Simulation summary

The (110) facet of orthorhombic Cu2SnSSe2 (No. 36) (11.8 Å thick film) was studied in HISS, where its electron affinity equals 4.75 eV.
A substitutional Sc impurity at the La site (Sc_La) in rhombohedral LaZnSbS (No. 166) (1 out of 8) was studied in AM05 (remark: doubtful: it includes the strain energy of another functional's geometry), where its substitution energy equals 1.15 eV.
Within revTPSS, W substituting for Ti in Ti2AlC MAX phase (P63/mmc) (1 in 16) is found to have a density of states within about 0.4 eV of the Fermi level of 0.394 states/eV per atom.
The (100) surface of TiPt5 (Cmmm) (7.7 Å film) was studied in r2SCAN+SOC, where its surface energy equals 2.32 J/m².
Within HSE06 hybrid DFT, the (110) surface of TaNbVW (F-43m) (6.7 Å film) is found to have a calculated band gap of 0.00 eV.
Within DFT-LDA, hexagonal Zr4GaC2P (No. 187) is found to have a density of states within about 0.4 eV of the Fermi level of 0.435 states/eV per atom.
cubic MnFe2Ge (No. 216) was studied in PET-OMat-S (machine-learned potential), where its shear modulus (Hill average) equals 48.78 GPa, its Young's modulus (Hill average) equals 120.2 GPa, its elastic constant C11 equals 91.09 GPa, its elastic constant C12 equals 66.83 GPa, its elastic constant C44 equals 111.1 GPa and its Poisson's ratio (Hill average) equals 0.233.
The (110) facet of monoclinic Ti4Ta4W3 (No. 12) (8.9 Å thick film) was studied in DFT-LDA, where its density of states within about 0.2 eV of the Fermi level equals 1.299 states/eV per atom.
A neutral Nb vacancy in NbRu2Fe (P4/mmm) (32-atom cell, from the pure elements) was studied in PET-OMat-S (machine-learned potential), where its defect formation energy equals 2.94 eV.
Within DFT (PBEsol), Mg5Au4Ge (P4/mmm) (remark: without LO-TO splitting) is found to have a top optical phonon of 278 cm⁻¹.
The (100) surface of TiPtAuCu (I-4m2) (9.7 Å film) was studied in r2SCAN meta-GGA, where its surface energy equals 1.89 J/m².
A substitutional Cu impurity at the Zn site (Cu_Zn) in trigonal Pt2ZnGa2 (No. 164) (1 out of 6) was studied in r2SCAN meta-GGA, where its substitution energy equals 0.70 eV.